Calculated properties

r2SCAN+rVV10 gives the reaction Te-O + HF → Te-F + H-O of one molecule with one Te-O bond in TeO2 glass (reaction product at one 2.22 Å bond chosen for a low-energy saddle point, where the attacked Te had 4 O neighbours and the leaving O had 2 Te, its other bond lying at 132° to this one) (remark: a learned potential made the glass; other bonds change too; the molecule splits at another bond first) an internuclear distance r between the attacked tellurium and the leaving oxygen of 2.82 Å, an internuclear distance r between the attacked tellurium and the fluorine of the attacking molecule of 2.09 Å, an interatomic distance between the reacting molecule's F and the migrating H of 5.28 Å and a distance between the leaving O and the transferred H of 1.06 Å.